First-principles data

ωB97M-V/SMD//B3LYP-D4 run on the third transition state in the aqueous cleavage of the Sc-O bond of ScCl2(H2O)-OSc(OH)2(H2O) (a cluster model of Sc2O3) by H2O2 (keeping its O-O bond), 3 further explicit waters, etchant at 1 mol/L, a path on which the metal first binds the new group; at this point: Sc-O forms, Sc-O breaks and H transfer finished: Sc-O Wiberg bond order (bond to the leaving group) = 0.11, central Sc atomic charge (IAO) = 1.17 e, leaving O atom charge (IAO) = -0.84 e, WBI of the forming Sc–O bond = 0.27
ωB97M-V/SMD//B3LYP-D4 run on first transition state encountered when HF and H3O⁺ jointly cleave the Sc-O bond of ScCl2(H2O)-OSc(OH)2(H2O) (a cluster representing Sc2O3) in aqueous solution, 3 further explicit waters, etchant at 1 mol/L, its parts already together, a path on which the metal first binds the new group; at this point: Sc-F forms finished: Sc-O Wiberg bond order (bond to the leaving group) = 0.46, central Sc atomic charge (IAO) = 1.20 e, leaving O atom charge (IAO) = -0.81 e, WBI of the forming Sc–F bond = 0.12